Computed values

compound; space group; system; functional; remark; result
PdAuSb2; -; (10-10) thin film, film thickness ~15 Å; DFT-PBEsol; -; density of states within about 0.2 eV of the Fermi level 0.461 states/eV per atom
Ti3Pd3Ge2Si; -; (10-10) film, about 11 Å thick (on the ordered crystal's own axes); hybrid DFT (HSE06); -; density of states within about 0.2 eV of the Fermi level 0.455 states/eV per atom
Co6Pd; I4/mmm, no. 139; (1 0 0) surface plane, thickness t = 6.3 Å; DFT (r2SCAN); -; "density of states within about 0.2 eV of the Fermi level 0.884 states/eV per atom; spin polarisation near the Fermi level -70.81 %; largest spin moment on one atom 2.123 μB"
YMn2Si; R3m, no. 160; (11-20) surface plane, thickness t = 5.8 Å; DFT (r2SCAN); doubtful; "density of states within about 0.2 eV of the Fermi level 0.612 states/eV per atom; spin polarisation near the Fermi level -17.35 %; largest spin moment on one atom 3.175 μB"